Computed values

Q: What does optB88-vdW on rev-vdW-DF2 geometries give for an ordered monolayer of the phosphonic acid C8H19O3P (R-PO(OH)2 → RPO3* + H2, R = octyl) on (111) face of bare nickel (areal density 3.85 nm⁻², 1-molecule supercell) (remark: not checked against measurements; uncertain by about 0.2 μB)?
A: The change in spin moment of the ferromagnetic slab upon adsorption is 0.6 μB per molecule.

Task: estimate the r2SCAN+rVV10 on rev-vdW-DF2 geometries result for an ordered monolayer of the phosphonic acid C12H24F3O3P (R-PO(OH)2 → RPO3H* + ½ H2, R = 12,12,12-trifluorododecyl) on (0001) face of bare cobalt (areal density 3.81 nm⁻², 1-molecule supercell) (remark: not checked against measurements; uncertain by about 0.2 μB).
Answer: change in spin moment of the ferromagnetic slab upon adsorption 0.4 μB per molecule